Computed values

Q: What does rev-vdW-DF2 give for Pb(acac)2 in the solid state (crystalline molecular solid, P21/c symmetry, primitive-cell Z = 4) (remark: this method missed its lab check on differences between like compounds)?
A: The zero-point contribution to ΔH$_{sub}$ is -3.0 kJ/mol.

Task: estimate the PBEsol result for an isolated Mo adatom on Cu(100) with 25% Ag in the top layer (remark: the same calculation in r2SCAN+rVV10 missed its lab check on metal adatoms; the adatom is metastable, as it's lower once it enters or rearranges the surface; the added element's arrangement is assumed).
Answer: adatom adsorption energy, E$_{ads}$ = E(slab+atom) − E(slab) − E(atom) -2.959 eV

Q: What does rev-vdW-DF2 give for Zn$_{11}$Ni$_{2}$ (I$\bar{4}$3m) (remark: not checked against measurements)?
A: The formation free energy at 200 °C including harmonic vibrational contributions is -0.133 eV per atom, the formation free energy at 300 °C including harmonic vibrational contributions is -0.130 eV per atom and the formation free energy at 400 °C including harmonic vibrational contributions is -0.127 eV per atom.

Q: What does r2SCAN+rVV10 give for the removal of one surface atom as H2O(g) on hydroxylated ($\bar{1}$11)-oriented monoclinic ZrO$_{2}$ with 4.5 bridging OH nm⁻², plus 1.5 adsorbed HCl nm⁻² (A = 1.33 nm² per surface cell) (remark: not checked against measurements; a rebuilt layer, which a real surface needn't reach; an upper bound)?
A: The removal energy at the easiest site found, with any ligands taken from the surface is 1.18 eV.

Task: estimate the r2SCAN result for interstitial H in amorphous InGaZnO4 (charge -1, with H bonded to Ga at 1.59 Å, Ga at 2.07 Å, and 2.56 Å from the nearest O) (remark: a learned potential made the glass; this method's wavenumbers just missed their lab check).
Answer: ω$_{max}$ of H (harmonic) 1762 cm-1 and Q$_{B}$(H) -0.43 e

Task: estimate the r2SCAN+rVV10 result for a surface Ru atom (bonded to H and 9 Ru, and to C and Si of the adsorbate; 0.1 Å above the adsorbate-free surface's top heavy atom; one of 2 alike) beside reacted SiHMe3 (split into C3H9Si (on Ru) and H (on Ru)) on bare (0001)-oriented ruthenium surface (adsorbate coverage of 0.99 per nm²) (remark: other products may be lower).
Answer: bond distance R(Ru–H) 2.04 Å, minimum bond distance r$_{min}$(Ru–Ru) 2.62 Å, max. Ru-Ru bond distance 2.74 Å, Ru(surface)-C(adsorbate) bond distance 2.50 Å and Ru(surface)-Si(adsorbate) bond distance 2.70 Å

Q: What does HSE06-D3(BJ)//r2SCAN+rVV10 give for the reaction Si4H10(g) → Si2H5* + Si2H5* (dissociative adsorption; the two halves go to facing atoms of two dimer rows) at whichever two nearby dimer atoms give the lowest path (bare Si and bare Si) on unpassivated, adsorbate-free Si(001) surface, 2×1 (lateral cell area of 2.36 nm²) (remark: not checked against measurements; a state with two lone dangling bonds may have a lower, spin-polarized form)?
A: The reaction energy with the separated reactants as the zero of energy, to the product is -2.78 eV.

Q: What does HSE06 give for a regular Si-Si bond near the interface of Si4O5N2 on Si(001) (1.0 Å into the Si from interface 1, at a site bonded to 1 O + 3 Si) (remark: one site in one model)?
A: The net magnetic moment (spin only) in charge state 0 is 0.00 μB and the smallest Si-Si interatomic distance across the vacant site (charge state 0) is 2.51 Å.

Q: What does r2SCAN+rVV10 on r2SCAN geometries give for an extra Co atom in fluorosilicate glass (SiOF) with 7% F (mean over cells' lowest sites) (remark: not checked against measurements; the glass is a bond-switching model)?
A: The (2+/1+) defect level above the top of the valence band is 1.80 eV, the (1+/0) defect level above the top of the valence band is 4.32 eV and the (0/1-) defect level above the top of the valence band is 4.65 eV.

Q: What does BEEF-vdW on rescaled rev-vdW-DF2 geometries give for a tetragonal MoSi$_{2}$(112) slab with one atom of its terminating Si plane replaced by Sb (remark: the same calculation in rev-vdW-DF2 missed its lab check on pure metals)?
A: The ΔE for host + SbH$_{3}$(g) → host with Sb in place of one Si + 3/2 H$_{2}$(g) + Si(s) is -2.09 eV and the ΔE$_{seg}$ (this site minus the equivalent site at 4.4 Å depth) is -2.60 eV.

Task: estimate the r2SCAN+rVV10 result for the band of the Si-H stretch of SiH3 bonded to O (the lower in wavenumber of 2 such; one mode per cell) at the reacting site after the step O-H* + SiH3(NiPr2) → O-SiH3* + HNiPr2 on amorphous SiO2 with 4.1 OH per nm² (1.5 nm² cell) (remark: such values missed their lab check in r2SCAN+rVV10; one small patch, and a learned potential made the glass; the product may have lower forms).
Answer: vibrational frequency in the harmonic approximation 2169 cm-1, anharmonic frequency (Morse estimate) 2093 cm-1 and vibrational wavenumber in the harmonic approximation with hydrogen exchanged for deuterium 1557 cm-1

Task: estimate the PBEsol result for the A step (close-packed, with a square microfacet) on the (111) surface of CoSi2 (fluorite structure, unreconstructed, terrace ending in a whole Si-Co-Si layer, one layer high, from the vicinal (112) surface with terraces 8.7 Å wide, lowest-energy edge termination in PBEsol at midway chemical potentials, whose least coordinated atom is Si with 5 neighbours, with 1 more Si atom per period than the crystal and its terraces would have) (remark: the same calculation in r2SCAN+rVV10 missed its lab check).
Answer: E$_{step}$ per period (μ halfway between the pure-element limits) 832 meV, step formation energy β per unit length (chemical potentials halfway between the elemental limits) 221.4 meV/Å, step formation energy per period in the Co-rich limit (μ_Co of pure Co) 1270 meV and step formation energy per period in the Si-rich limit (μ_Si of pure Si) 394 meV

Task: estimate the r2SCAN result for interstitial O in Al3Lu (Pm-3m) (remark: not checked against measurements).
Answer: formation energy above that of the most favorable O site, at the Al-rich extreme where the formation energy of a native defect falls to zero 0.29 eV, formation energy above that of the most favorable O site, at the Lu-rich extreme where the formation energy of a native defect falls to zero 0.00 eV and ΔE$_{f}$ relative to the most stable O site (midpoint chemical potentials) 0.00 eV

Task: estimate the ωB97M-V//ωB97X-D3(BJ) result for the gas-phase dissociation FeCpCl⁺ → FeCl + Cp⁺ (remark: not checked against measurements; a ground state's spin is unsure; spin-contaminated).
Answer: 0 K dissociation energy 3.80 eV

Task: estimate the r2SCAN+rVV10 result for Pca2₁ HfO$_{2}$ ((011)-oriented film at -3% biaxial strain, lowest unconstrained polarization-switching path found for 32 formula units).
Answer: cell volume per cation at the saddle point 32.12 Å³ and computed energy gap (at the transition state) 4.96 eV

Q: What does r2SCAN give for V$_{O}$ in tetragonal stannous oxide (charge state +2) (remark: such values missed their lab check)?
A: The initial-state ΔE$_{B}$(O 1s) w.r.t. perfect crystal (avg. of 2 atoms at r = 2.4 Å from defect center, lower-valued of 2 site types at this r) is 0.46 eV, the O 1s BE(defective) − BE(pristine), initial state only, single atom, higher-valued of 2 kinds of site at 2.4 Å from the defect centre is 0.53 eV, the O 1s initial-state CLS (binding-energy scale, perfect-crystal reference) of one atom at a distance of 2.5 Å from the defect centre is 0.54 eV, the initial-state O 1s core-level shift (CLS) in binding energy vs. pristine bulk, mean over 2 atoms 3.8 Å from the defect centre is 0.53 eV and the initial-state O 1s core-level shift (CLS) in binding energy vs. pristine bulk, mean over 2 atoms 3.9 Å from the defect centre is 0.57 eV.

Q: What does r2SCAN give for the I1 stacking fault on (0001) in InN (P63mc) (under 2% compressive biaxial strain in the plane)?
A: The normal displacement across the fault (positive for expansion) is 0.012 Å and the fault-induced potential step ΔV (electron potential energy), crossing towards the cation face is -0.068 eV.

Q: What does RPBE//rev-vdW-DF2 give for the reaction hfac* + N2H4* → Hhfac* + NH2NH* on Rh(111) (Hhfac: hexafluoroacetylacetone (enol), hfac: hexafluoroacetylacetonate) (remark: not checked against measurements)?
A: The reaction energy with each species adsorbed separately is -0.27 eV.

Q: What does r2SCAN ΔSCF on r2SCAN+rVV10 geometries give for an N atom (in N2; bonded to N) of reacted N2O (split into N2 (on Ti) and O (on Ti)) on bare, unpassivated (100) TiN (adsorbate coverage of 0.86 per nm²) (remark: not checked against measurements; other products may be lower)?
A: The change in N 1s binding energy from that of N bonded to N in N$_{2}$O vapour, after adding the surface's pre-adsorption work function is -6.01 eV, the nitrogen 1s binding energy shift excluding final-state relaxation (measured from N bonded to one neighbouring N in N$_{2}$O vapour, aligned to the vacuum level by adding the adsorbate-free work function) is -0.53 eV and the ΔBE_final-state(N 1s) relative to N bonded to N in N$_{2}$O(g) after adding Φ of the adsorbate-free surface is -5.48 eV.

Q: What does RPBE-D3//r2SCAN+rVV10 give for BuSH adsorbed on bare anatase TiO2(101) (0.86 intact molecules per nm²) (remark: not checked against measurements)?
A: The adsorption energy E$_{ads}$ (negative = exothermic) is -1.06 eV.

Q: What does r2SCAN on r2SCAN+rVV10 geometries give for an I atom (bonded to C) of gaseous iodomethane (CH3I) (isolated molecule)?
A: The Bader charge on I in the ground state is -0.01 e and the QTAIM charge of I in the presence of the core hole, including the hole's charge is 0.57 e.

Task: estimate the ωB97M-V/SMD//B3LYP-D4 result for the Si–H bond-breaking reaction of SiH(GeH$_{3}$)F–H, a cluster model for SiGe, with OH⁻(aq) (1 M etchant, 3 more waters treated explicitly, associative channel) (remark: this method missed its lab check; rough, as its top isn't a saddle).
Answer: gas-phase electronic energy term in the Gibbs free energy barrier ΔG‡ at 25 °C 52.8 kJ/mol, continuum solvation contribution to the Gibbs energy of activation at 25 °C 14.1 kJ/mol, ΔZPE‡ at 25 °C -15.6 kJ/mol, thermal enthalpy contribution to ΔG‡ at 25 °C -2.9 kJ/mol and entropy correction (-TΔS) to the Gibbs activation energy at 25 °C 4.8 kJ/mol

Q: What does PBEsol ΔSCF on HSE06 geometries give for an O atom (bonded to 2 Hf at 1.95 to 2.05 Å with an angle of 103°; 1.8 Å into the amorphous HfO2 from the interface at the N face (000-1) of GaN) in a stack of HfO2 on GaN(0001) (remark: atoms' shifts narrowly missed their lab check; one small model of the interface)?
A: The O 1s binding energy shift relative to the average inside the amorphous HfO$_{2}$ is -0.71 eV, the initial-state O 1s CLS (vs. a-HfO$_{2}$ interior average) is -0.46 eV and the O 1s binding-energy shift due to final-state effects (reference: average line inside the amorphous HfO$_{2}$ film) is -0.25 eV.

Task: estimate the HSE06+D3(BJ)//r2SCAN+rVV10 result for a cluster of 6 Pt atoms on a WSe$_{2}$ monolayer (lowest-energy structure found, unreacted with the surface) (remark: the same calculation in r2SCAN+rVV10 missed its lab check; the program warned about an electronic state).
Answer: per-atom dissociation energy of the supported cluster into isolated adatoms 1.00 eV, binding energy per atom relative to free atoms (positive = bound) 3.69 eV and dissociation energy into adsorbed 4-atom and 2-atom clusters 2.20 eV